According to DFT-r2SCAN, BiCu4Ag2AsSe8 (Amm2, No. 38) has an E_f of -0.2 eV/atom.